Crystal & Space group & Theory & Density of states within about 0.2 eV of the Fermi level [states/eV per atom] \\
\hline
Zr2HfTaGe4 & Pmmm & optB88-vdW & 0.442 \\